DFT results

Q: What does r2SCAN+rVV10 give for a film of TiN(100) on SrN2O6(100) (remark: this method failed a lab check: work of separation)?
A: The separation work is 1.24 J m-2.

Task: estimate the r2SCAN+rVV10 result for Ir(001) on SrHfO3(001) (orthorhombic perovskite structure) (remark: this method failed a lab check: a work of adhesion's change between two substrates).
Answer: ideal work of separation (W_sep) 2.10 J m-2, adhesion energy W_ad (capped at twice the metal's surface energy) 2.10 J m-2 and wetting angle 114 deg